Calculations on a Ga vacancy near the GaN(1-100)/SiO2 interface (6.2 Å deep in GaN, measured from interface 2, 4-fold coordinated by N) with HSE06 (remark: one site in one model; a metastable level; a broken-symmetry spin state; this method missed its lab check) yield a transition level above valence band of GaN (+1/0) of 0.72 eV, a transition level below conduction band of GaN (+1/0) of 2.49 eV, a transition level above valence band of amorphous SiO2 (+1/0) of 1.99 eV and a transition level below conduction band of amorphous SiO2 (+1/0) of 5.49 eV. Calculations on a Ga vacancy near the interface of HfO2 on GaN(0001) (6.1 Å into the GaN from interface 1, the Ga face, (0001), of GaN against HfO2, at a site bonded to 4 N) with HISS (remark: one site in one model; a metastable level in HSE06; the same calculation in HSE06 missed its lab check) yield a transition level above valence band of GaN (-1/-2) of 2.22 eV. Calculations on V_Al near the interface of coherently strained Al0.5Ga0.5N on GaN(0001) (distance 1.6 Å into the Al0.5Ga0.5N from interface 1, Ga-face GaN(0001) against Al0.5Ga0.5N, site coordinated by 4 N) with HISS (remark: one site in one model; the same calculation in HSE06 missed its lab check) yield a transition level above valence band of GaN (0/-1) of 1.66 eV, a transition level above valence band of GaN (-1/-2) of 2.18 eV and a transition level above valence band of GaN (-2/-3) of 2.62 eV. Calculations on F_N near the Al2O3/GaN(0001) interface (0.4 Å deep in GaN, interface 1, Ga-face (0001) GaN/Al2O3) with TASK (remark: one site in one model; a metastable level in HSE06; the same calculation in HSE06 missed its lab check) yield a transition level above valence band of GaN (+2/+1) of 2.40 eV. Calculations on silicon on the gallium site near the interface of Si3N4 on polar-face GaN (1.5 Å into GaN from interface 2, N-polarity (000-1) face of GaN touching Si3N4, 4 bonds to N) with HISS (remark: one site in one model; one charge is only metastable; the same calculation in HSE06 missed its lab check) yield a transition level above valence band of GaN (+1/-1) of 4.99 eV. Calculations on a Ga vacancy near the interface of pseudomorphic Al0.25Ga0.75N on GaN(0001) (4.2 Å into the GaN from interface 2, the N face, (000-1), of GaN against Al0.25Ga0.75N, at a site bonded to 4 N) with HISS (remark: one site in one model; a metastable level in HSE06; a broken-symmetry spin state; the same calculation in HSE06 missed its lab check) yield a transition level above valence band of GaN (+1/0) of 1.31 eV. With HSE06, we obtain for interstitial O near the interface of Al2SiO5 on GaN(0001) (1.3 Å into the GaN from interface 2, the N face, (000-1), of GaN against Al2SiO5, bonded to 4 Ga at charge +2, bonded to 3 Ga at charge -2) (remark: one site in one model; a metastable level; includes a wider rearrangement of the stack; the defect moves or rebonds away from this site; its depth differs with its charge; this method missed its lab check) a transition level above valence band of GaN (+2/+1) of 1.64 eV, a transition level below conduction band of GaN (+2/+1) of 1.57 eV, a transition level above valence band of amorphous Al2SiO5 (+2/+1) of 2.59 eV and a transition level below conduction band of amorphous Al2SiO5 (+2/+1) of 3.12 eV.